Simulation summary

Compound & Symmetry & Case & Theory & Remark & DOS within ~0.2 eV of E_F [states/eV per atom] \\
\hline
Ir3RhTa2Ti2 & Fmmm & on the lattice of Ta2Mn2Ir3Rh & DFT (PBEsol) & doubtful: it relaxed to a cell whose proportions differ from the given one's by over 8% & 0.877 \\